Computed values

formula, space group, system, method, remark, result
wurtzite gallium nitride, P6_3mc, "H in an interstitial position next to an Al-for-Ga substitution, charge +1, Cs symmetry, local vibrational mode: the 2nd highest of 6", HSE06 at r2SCAN's lattice, may lie within the host's longitudinal optical band, harmonic wavenumber 762 cm-1
α-cristobalite SiO2(101) with a single-silanol density of 4.9 nm⁻², -, "band of the antisymmetric N-C stretch of CH3 bonded to N (mixed with the rock of CH3 bonded to N; the higher in wavenumber of 2 such; one mode per cell) at the reacting site before the step O-Hf(C5H5)(NMe2)2* → O-HfH(C5H5)(NMe2)* + MeN=CH2 (earlier: HfCp(NMe2)3 binds at O-H and loses NMe2 as HNMe2), simulation cell of 1.6 nm²", r2SCAN+rVV10, such values missed their lab check in r2SCAN+rVV10, harmonic wavenumber 1177 cm-1
diamond-cubic germanium, Fd-3m, "substitutional O dopant, at the measured lattice, charge -2, Cs symmetry, local vibrational mode: the 2nd highest of 2", r2SCAN, -, "harmonic wavenumber 318 cm-1; harmonic wavenumber (64-site cell, one k-point) 305 cm-1; harmonic wavenumber (¹⁸O in place of ¹⁶O at the defect's O) 313 cm-1"
bixbyite In2O3, Ia-3, "C on O's site, charge +2, C1 symmetry, local vibrational mode: the 3rd highest of 3", PBEsol at r2SCAN's lattice, "its lab check passed, but had no case like this", harmonic wavenumber 832 cm-1
otherwise H-terminated Si(110), -, "band of the bend of SiH bonded to two Cl and Si (the lower in wavenumber of 2 such; one mode per cell) at the reacting site after the step SiHCl3(g) → SiHCl2* + Cl* (at two bonded surface atoms (bare Si and bare Si)), simulation cell of 1.3 nm²", rev-vdW-DF2, the product may have lower forms, harmonic wavenumber 722 cm-1
hydroxyl-covered (0001) face of alpha-Al2O3 with 15.3 bridged OH groups/nm², -, "band of the umbrella of CH3 bonded to Si (3 modes per cell) at the reacting site after the step O-H* + SiMe3(NMe2) → O-SiMe3* + HNMe2, simulation cell of 1.4 nm²", rev-vdW-DF2, such values missed their lab check in r2SCAN+rVV10; the product may have lower forms, harmonic wavenumber (intensity-weighted mean) 1212 cm-1
sinoite (disilicon dinitride oxide), -, "O on the N site next to N on the O site, charge 0, C1 symmetry, local vibrational mode: the 2nd highest of 2, in a phonon gap", r2SCAN, "its lab check passed, but had no case like this; may lie within the host's longitudinal optical band", harmonic wavenumber 803 cm-1; harmonic wavenumber (¹⁵N in place of ¹⁴N at the defect's N) 800 cm-1; harmonic wavenumber (¹⁸O in place of ¹⁶O at the defect's O) 799 cm-1
2H-molybdenum disulfide, P6_3/mmc, "S vacancy defect next to an O-for-S substitution, 2H polytype, at the measured lattice, charge 0, C3v symmetry, local vibrational mode: the 2nd highest of 2, 2-fold degenerate", r2SCAN, may lie within the host's longitudinal optical band, harmonic wavenumber 502 cm-1
β-Si3N4(0001) surface terminated with 6.0 NH2 and 6.0 NH per nm², -, "gain peak (mostly the N-H stretch of hydrogen-bonded NH2 bonded to Si) in the infrared difference spectrum (after less before, reacting groups only, field normal to the surface, 20 cm-1 line width) of the step N-H* + Hf(NEtMe)4 → N-Hf(NEtMe)3* + HNEtMe, simulation cell of 1.5 nm²", r2SCAN+rVV10, such values missed their lab check in r2SCAN+rVV10; the product may have lower forms, harmonic wavenumber 3385 cm-1
gaseous RuHF⁻, -, "quartet, anion of: fluorohydridoruthenium", ωB97X-D3(BJ), -, harmonic wavenumber (mode 1 of 4 in ascending order) 278 cm-1; harmonic wavenumber (mode 2 of 4 in ascending order) 280 cm-1; harmonic wavenumber (mode 3 of 4 in ascending order) 470 cm-1; harmonic wavenumber (mode 4 of 4 in ascending order) 1682 cm-1
magnesium oxide, Fm-3m, "H in an interstitial position next to a Mg vacancy defect, charge -1, C4v symmetry, local vibrational mode: the highest of 2, mainly a stretch of O-H", HSE06 at r2SCAN's lattice, -, harmonic wavenumber 3552 cm-1
baddeleyite-type hafnium oxide, -, "H in an interstitial position next to a N-for-O substitution, charge 0, at a 3-fold site of O, C1 symmetry, local vibrational mode: the highest of 2, mainly a stretch of N-H", r2SCAN, -, harmonic wavenumber 3385 cm-1; harmonic wavenumber (D in place of the defect's H) 2467 cm-1; harmonic wavenumber (¹⁵N in place of ¹⁴N at the defect's N) 3378 cm-1